Simulation summary

## Fe2Pd8In (space group C2/m)
r²SCAN results
3d-projected electron count per Fe site in the occupied bands: 6.3
barycentre of the filled part of the Fe 3d band referenced to the Fermi energy: -3.96 eV
4d-projected electron count per Pd site in the occupied bands: 9.3
barycentre of the filled part of the Pd 4d band referenced to the Fermi energy: -2.88 eV
5s-projected electron count per In site in the occupied bands: 1.1
barycentre of the filled part of the In 5s band referenced to the Fermi energy: -6.29 eV

## RbIrTe₂ (space group R-3m)
r²SCAN+rVV10 results
4p-projected electron count per Rb site in the occupied bands: 6.0
DOS-weighted average of E − E_VBM over occupied Rb 4p states: -12.26 eV
5d-projected electron count per Ir site in the occupied bands: 8.1
DOS-weighted average of E − E_VBM over occupied Ir 5d states: -2.42 eV
5s-projected electron count per Te site in the occupied bands: 1.8
DOS-weighted average of E − E_VBM over occupied Te 5s states: -11.40 eV

## AgCuPu₂O₈ (space group P-1)
r²SCAN+U results
5f-projected electron count per Pu site in the occupied bands: 4.7
DOS-weighted average of E − E_VBM over occupied Pu 5f states: -2.50 eV
2p-projected electron count per O site in the occupied bands: 4.6
DOS-weighted average of E − E_VBM over occupied O 2p states: -3.47 eV

## Ba₄Pt₂Ga₃ (space group C2/m)
r²SCAN results
5p-projected electron count per Ba site in the occupied bands: 6.0
barycentre of the filled part of the Ba 5p band referenced to the Fermi energy: -14.19 eV
5d-projected electron count per Pt site in the occupied bands: 9.2
barycentre of the filled part of the Pt 5d band referenced to the Fermi energy: -3.25 eV
4s-projected electron count per Ga site in the occupied bands: 1.5
barycentre of the filled part of the Ga 4s band referenced to the Fermi energy: -6.07 eV